Within PET-OMat-S (machine-learned potential), Ag2RbPS4 (space group I-42m) is found to have an average volume per atom of 24.0 Å3/atom. Within DFT-LDA, Ag2 Ge1 Se2 Te1 (space group #36) is found to have an average volume per atom of 26.1 Å3/atom. Within HSE12s, Au3 Bi2 Ge1 (space group #139) is found to have an average volume per atom of 23.5 Å3/atom. Within DFT (PBEsol), Ta3Mo5 (space group Im-3m) is found to have an average volume per atom of 16.1 Å3/atom.